HSE06 hybrid DFT run on chalcopyrite silver selenogallate, substitutional Fe on the Ga site (Fe_Ga), 25% Fe (remark: doubtful) finished: calculated largest Eg near the Fermi energy = 1.331 eV, calculated electronic gap between occupied and empty levels = 1.331 eV [measured: undoped AgGaSe2 (chalcopyrite, I-42d): band gap = 1.8 eV (298 K, direct)]
HSE06 hybrid DFT run on (010) La6 Ru2 Zn1 surface in C2/m, 5.2 Å film finished: DOS within ~0.2 eV of EF = 0.711 states/eV per atom
SevenNet-l3i5 (machine-learned potential) run on Pb3 S4 Sn1 in Pmn21, neutral antisite Sn on the Pb sublattice (Sn_Pb) (site 1 of 2), 32-atom cell, from the pure elements finished: formation enthalpy = 0.29 eV
HSE06 hybrid DFT run on SrPdPt2O6 in Cmmm, Bi substituting for Pd, 1 in 4 finished: calculated largest Eg near the Fermi energy = 1.464 eV
r2SCAN meta-GGA run on TaCrAlC, (10-10) film, about 8 Å thick (on the ordered crystal's own axes), with Si for the outermost Al finished: net magnetization = 0.42 μB per atom
r2SCAN meta-GGA run on Ga2 Ir1 Zr5 in I4/mmm finished: lattice parameter a = 4.891 Å, lattice parameter c = 12.82 Å, crystal density = 8.531 g/cm³, ⟨dNN⟩ = 2.897 Å, average distance from Zr to its 14 nearest neighbors = 3.114 Å
optB88-vdW run on (111) Hf6 N1 Zr2 surface in Fm-3m, 15.4 Å film finished: DOS within ~0.2 eV of EF = 1.224 states/eV per atom
r2SCAN meta-GGA run on Co2Al5 in P63/mmc, As substituting for Co (12-fold site), 1 in 8 finished: substitution energy E_sub = 3.00 eV
DFT (PBEsol) run on Al1 Pd1 Y4 Zn2, (10-10)-oriented film, about 7 Å thick ({211} on the underlying cubic axes) finished: DOS within ~0.2 eV of EF = 0.915 states/eV per atom
DFT-LDA run on Mg1 Na4 Se6 Si2 in C2, neutral interstitial Cu atom (Cu_i), 26-atom cell, from the pure elements (remark: doubtful: it includes the strain energy of another functional's geometry) finished: formation enthalpy = 1.94 eV
LDA+U run on MnNiF6 in R-3, (11-20) surface, 7.4 Å film (remark: doubtful: it includes the strain energy of another functional's geometry) finished: specific surface energy = 1.34 J/m²
optB88-vdW run on (001) Cu4 Pt1 surface in I4/m, 7.4 Å film finished: DOS within ~0.2 eV of EF = 0.310 states/eV per atom